First-principles data

Q: What does PBEsol give for the (10-11) facet of rhombohedral Se2 Y3 [R-3c, no. 167] (thickness t = 14.2 Å)?
A: The work function is 3.13 eV.

Q: What does HSE06 give for the (11-20) facet of hexagonal Po1 Ti1 [P63/mmc, no. 194] (thickness t = 5.6 Å)?
A: The work function is 3.86 eV.

Q: What does HSE03+SOC give for a (10-10)-cut slab of Co3 Nb2 Sn1 (~9 Å thick, indexed on the ordered crystal's axes)?
A: The work function is 4.24 eV.

Task: estimate the BEEF-vdW result for the (100) facet of orthorhombic Al1 V5 [Cmmm, no. 65] (thickness t = 4.3 Å).
Answer: work function 4.89 eV

Task: estimate the BEEF-vdW result for the (010) facet of orthorhombic Ir3 Mg2 Zr1 [Cmmm, no. 65] (thickness t = 20.1 Å).
Answer: work function 4.64 eV

Task: estimate the PBEsol result for a (111) film of Pt (about 9 Å thick, with Ni for the outermost Pt).
Answer: work function 5.00 eV

Q: What does r2SCAN give for the (100) facet of orthorhombic Al1 Pt2 [Pnma, no. 62] (thickness t = 5.4 Å) (remark: doubtful: the cells may differ in a second way, such as a distortion that only some of them made, so their differences needn't come from the stated change)?
A: The work function is 4.64 eV.

Task: estimate the PBEsol result for the (10-10) facet of hexagonal Fe1 Pt3 [P63/mmc, no. 194] (thickness t = 9.5 Å).
Answer: work function 5.47 eV

Task: estimate the PBEsol result for the (10-10) surface of PdNiCu2 [R-3m] (4.5 Å film).
Answer: work function 4.95 eV

Q: What does PBEsol give for Al substituting for Pt (next to 6 Se) in a sheet of Pt2SSe3 (1 in 12) (remark: doubtful)?
A: The work function is 5.93 eV.

Task: estimate the r2SCAN result for the (100) facet of orthorhombic Mg8 Pd2 Sn3 [Cmmm, no. 65] (thickness t = 13.0 Å).
Answer: work function 3.90 eV

Q: What does vdW-DF3-opt1 give for a (001)-cut slab of La1 Sn1 (thickness ~13 Å, Ba replacing the outermost La atoms)?
A: The work function is 2.78 eV.

Q: What does HSE06 give for the (100) facet of orthorhombic In6 Mg2 Sr1 [Immm, no. 71] (thickness t = 8.9 Å)?
A: The work function is 3.80 eV.

Q: What does r²SCAN+D3(BJ)-ATM give for the (100) facet of orthorhombic Cu1 K2 Nb1 Se4 [Fddd, no. 70] (thickness t = 7.1 Å) (remark: doubtful: a missing or small moment may come from starting with too little spin, or none)?
A: The work function is 3.84 eV.

Task: estimate the PBEsol result for a (110) film of YNiCu (about 9 Å thick (on the ordered crystal's own axes), with Ag for the outermost Cu).
Answer: work function 3.67 eV

Q: What does r2SCAN give for a (11-20) film of Zr2WVC4 (about 8 Å thick, with Nb for the outermost Zr) (remark: doubtful: the cells may differ in a second way, such as a distortion that only some of them made, so their differences needn't come from the stated change)?
A: The work function is 3.91 eV.